r2SCAN+rVV10 gives the reaction O-H* + MoCl5 → O-MoCl4* + HCl at a full inhibitor layer of (dimethylamino)dimethyl(3,3,3-trifluoropropyl)silane (bound by SiMe2(C2H4CF3)(NMe2) + H* → SiC5H10F3* + C2H7N; 1.8 per nm²) on amorphous Al2O3 with 7.2 OH per nm² (1.11 nm² cell) (remark: not checked against measurements; one patch of a glass that a learned potential made; the slab has a lower form) a reaction energy (from the separated reactants to the adsorbed products) of -0.74 eV and a reaction energy (from the separated reactants to the separated products) of -0.33 eV. rev-vdW-DF2//r2SCAN+rVV10 predicts that the reaction [C4H9S]* + ZnEt2 → Et* + [C4H9S]ZnEt (ZnEt2 = diethylzinc) at a full inhibitor layer of butanethiol (bound by BuSH → C4H9S* + ½ H2; 5.6 per nm²) on clean TiN(100) (1.78 nm² surface unit cell) (remark: not checked against measurements; from a constrained structure, not a true saddle; the products lie above the transition state; the reference layer relaxed to a lower form; the top may be a constrained point on the way into the layer) has a transition-state energy (relative to the separated reactants) of 1.68 eV. rev-vdW-DF2//r2SCAN+rVV10 predicts that Co(CO)3(NO) adsorbed on a full inhibitor layer of aniline (bound by aniline → C6H6N* + ½ H2; 5.4 per nm²), less one molecule per cell, on bare copper(111) (1.48 nm² surface unit cell) (remark: not checked against measurements) has a molecular adsorption energy (negative if bound) of -0.24 eV. transition-state theory on optB88-vdW//r2SCAN+rVV10 predicts that the reaction Ru(EtCp)2 → Ru(EtCp)* + EtCp* (Ru(EtCp)2 = bis(ethylcyclopentadienyl)ruthenium) at a full inhibitor layer of aniline (bound by aniline → C6H6N* + H*; 2.7 per nm²), less one molecule per cell, on bare NiSi(010), in the setting Pnma, whose b is the shortest axis (1.13 nm² cell, gas at 10 Pa) (remark: not checked against measurements; crowded by its periodic images; from a constrained structure, not a true saddle; the slab has a lower form; with estimated vibrations) has a log10 of the net rate per site in s⁻¹, ignoring competing reactions (150 °C) of -3.8, a log10 of the net rate per site in s⁻¹, ignoring competing reactions (250 °C) of -1.5 and a log10 of the net rate per site in s⁻¹, ignoring competing reactions (350 °C) of -1.4. optB88-vdW//r2SCAN+rVV10 predicts that the reaction Mo(CO)6 → Mo(CO)5* + CO on θ-TaN(0001) surface with NH at full coverage in place of the next N layer (0.89 nm² surface unit cell) (remark: not checked against measurements; a product has no bond to the surface, and might desorb; a structure isn't fully relaxed; its electronic state is in doubt) has a reaction energy (from the separated reactants to the adsorbed products) of 0.35 eV, a reaction energy (from the separated reactants to the separated products) of 0.62 eV and a desorption energy of the gaseous product of 0.27 eV. transition-state theory on ωB97M-V//r2SCAN+rVV10 gives the reaction F* + MoO2Cl2 → MoO2FCl2* (bound by one of its O in the place of that F) on HfO<sub>2</sub> (amorphous, 6.7 surface F per nm²) (1.19 nm² periodic slab, gas held at 10 Pa) (remark: r2SCAN+rVV10 missed its lab check on sticking probabilities; a lower path may exist; includes a rearrangement of the surface; one patch of a glass that a learned potential made; the product can fall back, so it assumes a further step that takes 1 s; the slab has a lower form; with estimated vibrations) a log10 of the net rate per site in s⁻¹, ignoring competing reactions (150 °C) of -4.9, a log10 of the net rate per site in s⁻¹, ignoring competing reactions (250 °C) of -5.5, a log10 of the net rate per site in s⁻¹, ignoring competing reactions (350 °C) of -6.7 and a log10 of the net rate per site in s⁻¹, ignoring competing reactions (450 °C) of -7.6. ωB97M-V//r2SCAN+rVV10 gives trihydrido(trimethylamine)aluminium adsorbed on a full inhibitor layer of (dimethylamino)trimethylsilane (bound by SiMe3(NMe2) + H* → SiC3H9* + C2H7N; 2.8 per nm²), less one molecule per cell, on amorphous SiO2 with 4.1 OH per nm² (1.45 nm² cell) (remark: not checked against measurements; one patch of a glass that a learned potential made; the slab has a lower form) a molecular adsorption energy (negative if bound) of -0.67 eV. transition-state theory on HSE06-D3(BJ)//r2SCAN+rVV10 predicts that HfCl4 adsorbed on a full inhibitor layer of acetic acid (bound by AcOH + OH* → C2H3O2* + H2O; 4.5 per nm²) on hydroxylated m-ZrO<sub>2</sub>(-111) with 4.5 bridging OH/nm² (1.33 nm² periodic slab, gas held at 10 Pa) (remark: not checked against measurements; the adsorbed precursor has a lower state, perhaps behind a barrier; with estimated vibrations) has a log10 of the equilibrium fractional coverage by the intact molecule, ignoring reactions (250 °C) of 0.0. optB88-vdW//r2SCAN+rVV10 gives the reaction MoCl5 → MoCl4* + Cl* at a full inhibitor layer of acetone (bound by acetone → C3H5O* + ½ H2; 4.7 per nm²) on bare tungsten(110) (1.48 nm² surface unit cell) (remark: not checked against measurements; a product has no bond to the surface, and might desorb; the inhibitors move aside, over an unknown barrier) a reaction energy (from the separated reactants to the adsorbed products) of -1.37 eV. transition-state theory on r2SCAN+rVV10 (no better than guessing on published processes) predicts that the initial uptake of tricarbonyl(trimethylenemethane)ruthenium with no inhibitor on bare Ru(0001) versus hydroxylated hexagonal La2O3(0001), with 10.0 OH per nm² (precursor pressure at the surface 10 Pa) (remark: this method missed its lab check on sticking probabilities; first steps on ideal surfaces, not a film's selectivity; the limits are for a further step that takes 1 s or no time; the slab has a lower form; this approach missed its lab check on selectivity; uptake on Ru(0001) may be too high) has a lower limit of log10 of the uptake rate on Ru(0001) over that on La2O3 (250 °C) of 4.2, a lower limit of log10 of the uptake rate on Ru(0001) over that on La2O3 (350 °C) of 4.4, a upper limit of log10 of the uptake rate on Ru(0001) over that on La2O3 (250 °C) of 7.4 and a upper limit of log10 of the uptake rate on Ru(0001) over that on La2O3 (350 °C) of 9.3. transition-state theory on optB88-vdW//r2SCAN+rVV10 predicts that the reaction [C4H9S]* + Ru(EtCp)2 → EtCp* + [C4H9S]Ru(EtCp) (Ru(EtCp)2 = bis(ethylcyclopentadienyl)ruthenium) at a full inhibitor layer of butanethiol (bound by BuSH + NH2* → C4H9S* + NH3; 3.4 per nm²) on (NH<sub>2</sub> + H)/Si(100)-(2×1) (1 NH<sub>2</sub> and 1 H per dimer, all NH<sub>2</sub> on the same side of the row) (1.18 nm² periodic slab, gas held at 10 Pa) (remark: not checked against measurements; from a constrained structure, not a true saddle; with estimated vibrations) has a log10 of the rate constant of the reaction from the adsorbed state in s⁻¹ (250 °C) of -35.7. transition-state theory on rev-vdW-DF2//r2SCAN+rVV10 gives the reaction Ru(EtCp)2 → C14H17Ru* + H* (by C-H scission; Ru(EtCp)2 = bis(ethylcyclopentadienyl)ruthenium) at a full inhibitor layer of butylphosphonic acid (bound by BuPO3H2 → PC4H10O3* + ½ H2; 5.4 per nm²), less one molecule per cell, on bare cobalt(0001) (1.47 nm² periodic slab, gas held at 10 Pa) (remark: not checked against measurements; with estimated vibrations) a Arrhenius activation energy of the reaction from the adsorbed state (250 °C) of 2.31 eV, a log10 of the rate constant of the reaction from the adsorbed state in s⁻¹ (250 °C) of -9.1, a log10 of the reverse rate constant in s⁻¹ (250 °C) of 9.0 and a log10 of the reaction probability per collision (250 °C) of -21.9.